Computed values

Calculations on the conversion of adsorbed MoHOF3 and adsorbed hydrogen into adsorbed MoOF3 and adsorbed H2 on Mo(110) with harmonic transition-state theory on r²SCAN+rVV10//rev-vdW-DF2 (remark: the same calculation in rev-vdW-DF2 missed its lab check on barriers; only an estimate, as no saddle converged) yield a log10 of the forward rate constant in s⁻¹ at 200 °C, per site at unit coverages of 3.7, a log10 of the forward rate constant in s⁻¹ at 300 °C, per site at unit coverages of 5.5, a log10 of the forward rate constant in s⁻¹ at 400 °C, per site at unit coverages of 6.7 and a log10 kb (s⁻¹ per site, unit coverages) at 300 °C of 8.4.